DFT results

## Ti₂Fe₂Pt₂GaAl (P4̄m2)
r2SCAN meta-GGA results
ρλ along the worst axis: 22.9 ×10⁻¹⁶ Ω m²

## BaYPd₂P₂ (P3̄m1)
r2SCAN meta-GGA results
Ba 5d PDOS at E_F (states/eV/Ba atom): 0.10
Y 4d PDOS at E_F (states/eV/Y atom): 0.22
Pd 4d PDOS at E_F (states/eV/Pd atom): 0.20
P 3p PDOS at E_F (states/eV/P atom): 0.26

## Ba₂P₂O₇ (Amm2)
r2SCAN meta-GGA results
effective hole mass parallel to b: 1.7 mₑ
hole effective mass along the c axis: 1.8 mₑ

## AgNpBr6 (C2/m)
r2SCAN+rVV10 results
Ag-projected spin moment magnitude from a calculation with spin-orbit coupling: 0.25 μB
Np-projected spin moment magnitude from a calculation with spin-orbit coupling: 2.68 μB
total spin moment (SOC included): 1.90 μB per formula unit

## KYP₂O₇ (Cmcm)
r2SCAN meta-GGA results
remark: elastically unstable
ρ_calc: 3.10 g/cm³

## Pd₆Zn₅As (Immm)
r2SCAN meta-GGA results
absorption cross section per unit volume of a small sphere in water from 400 to 700 nm: 28 μm²/μm³
absorption cross section per unit volume of a small sphere in water from 700 to 1350 nm: 3.5 μm²/μm³

## YZr₂ (Cmcm)
r2SCAN meta-GGA results
4d orbital population per Y atom (occupied states): 2.2
E_F-referenced center of mass of the occupied Y 4d partial DOS: -1.09 eV
4d orbital population per Zr atom (occupied states): 3.0
E_F-referenced center of mass of the occupied Zr 4d partial DOS: -1.22 eV

## Sc₄C₂As (Cmcm)
r2SCAN meta-GGA results
electron population outside the atomic regions per formula unit: 0.09